Calculations on Pd₅AuP in P4/mmm, No. 123 with r2SCAN yield an elastic constant (C11) of 230 GPa, an elastic constant (C12) of 169 GPa, an elastic constant (C13) of 127 GPa, an elastic constant (C33) of 254 GPa, an elastic constant (C44) of 41.4 GPa and an elastic constant (C66) of 90.9 GPa. With r2SCAN, we obtain for InGaS2 in I4/mcm a nearest neighbours (Ga–S) of 2.28 Å and a nearest neighbours (In–In) of 2.95 Å. With r2SCAN, we obtain for MnNi14Ga in Amm2 a mean Bader charge (Mn) of 0.63 e, a mean Bader charge (Ni) of -0.06 e and a mean Bader charge (Ga) of 0.28 e. Calculations on YbYS3 in Cmcm with HSE06 yield a sizes of the largest moments within atomic spheres (Yb) of 0.97 μB. Calculations on Ca6V2N6H in R-3 with r2SCAN yield a volume of 15 Å³/atom. Calculations on Pd₁₅AlSn₄ in P4/mmm, No. 123 with r2SCAN yield a volume of 16 Å³/atom. With r2SCAN, we obtain for YPd₂B in P6₂22, No. 180 a bulk modulus of 141 GPa. Calculations on V₃O₄F₂ in Pc, No. 7 with r²SCAN+U yield a nearest neighbours (V–O) of 1.76 Å and a nearest neighbours (V–F) of 2.06 Å.